Calculated properties

| Crystal | Symmetry | Case | Method | Remark | Result |
|---|---|---|---|---|---|
| h-BN | - | carbon-magnesium pair ($\mathrm{C_{B}}$–$\mathrm{Mg_{B}}$), at the measured lattice, charge -1, spin 1/2, about C1 symmetry, nucleus: B with 3 N at 1.43 to 1.44 Å, 2.47 Å from the atom with the most spin | HSE06 | this charge is never the stable one | ¹¹B quadrupolar coupling constant C$_{Q}$ 3.54 MHz; EFG asymmetry parameter η 0.01; local spin population from Voronoi analysis 0.026 electrons; local s-channel spin population (PAW-sphere projection) 0.001 electrons; l = 1 component of the spin population in the atom's PAW sphere 0.014 electrons |
| 4H-SiC | P6$_{3}$mc | boron-gallium pair ($\mathrm{B_{Si}}$–$\mathrm{Ga_{Si}}$), 4H polytype, charge -1, spin 1/2, on the hexagonal site of Si and the hexagonal site of Si, about C1 symmetry, nucleus: B with 4 C at 1.67 to 1.82 Å, part of the defect, 1.67 Å from the atom with the most spin | r²SCAN on HSE06 geometries | - | ¹¹B quadrupolar coupling constant C$_{Q}$ 0.74 MHz; local spin population from Voronoi analysis 0.000 electrons |